rev-vdW-DF2 gives SiH3F adsorbed on the W(110) surface a shortest interfacial Si–W bond, adsorbate Si to surface W of 2.51 Å, a shortest interfacial H–W bond, adsorbate H to surface W of 1.82 Å, a F–Si bond length in the adsorbate of 1.61 Å and a longest Si-H bond length in the adsorbate of 1.74 Å.